Calculated properties

Q: What does r2SCAN give for the Er4MgMn (331) surface (F-43m, cubic)?
A: The surface energy is 1.09 J m-2.

Task: estimate the r2SCAN result for B4Sc3Si (P-6m2, hexagonal).
Answer: total magnetic moment per atom 0.00 μ_B/atom